PdNiGe2 (space group Pmn21), -2.4% biaxial strain in the (010) plane, other dimensions held
functional: PBE
density of states N(E) averaged over approximately EF ± 0.2 eV: 0.271 states/eV per atom
strain energy per atom: 16.83 meV/atom
average in-plane stress (tensile positive): -7.400 GPa

Zr2TaMoSi4 (space group Pmm2)
functional: PBEsol
density of states N(E) averaged over approximately EF ± 0.2 eV: 0.522 states/eV per atom

WC-type niobium(III) nitride
functional: LDA+SOC
density of states N(E) averaged over approximately EF ± 0.2 eV: 0.120 states/eV per atom

PdAuAgIn (space group F-43m), +1.5% biaxial strain in the (111) plane, other dimensions held
functional: LDA
density of states N(E) averaged over approximately EF ± 0.2 eV: 0.324 states/eV per atom
average vF: 11.49 10⁵ m/s
strain energy per atom: 8.125 meV/atom
average in-plane stress (tensile positive): 5.017 GPa

Ag (space group Fm-3m)
functional: PBE
density of states N(E) averaged over approximately EF ± 0.2 eV: 0.275 states/eV per atom
average vF: 13.90 10⁵ m/s
shear modulus (VRH average): 27.89 GPa
polycrystalline Young's modulus (Hill): 75.95 GPa
elastic stiffness constant C11: 111.6 GPa
elastic stiffness constant C12: 81.49 GPa
experiment: shear modulus = 30.3 GPa (293 K, isotropic aggregate), Young's modulus = 75 GPa (293 K), C11 = 124 GPa (fcc, 298 K), C12 = 93.4 GPa (single crystal, 293 K)

La (space group Fm-3m), at 8 GPa
functional: rSCAN
density of states N(E) averaged over approximately EF ± 0.2 eV: 1.542 states/eV per atom
average vF: 5.764 10⁵ m/s

HfMo (space group P-6m2)
functional: LAK
density of states N(E) averaged over approximately EF ± 0.2 eV: 0.568 states/eV per atom

HfZrTiN3 (space group P3m1), +2.4% uniaxial strain along [11-20]
functional: AM05
density of states N(E) averaged over approximately EF ± 0.2 eV: 0.341 states/eV per atom